Simulation summary

At the r²SCAN level, tetragonal HfTiMoZn (P4mm, No. 99) shows an E_f of -0.19 eV per atom. According to r²SCAN, monoclinic CaAu3Sb (P21/c, No. 14) has an E_f of -0.48 eV per atom.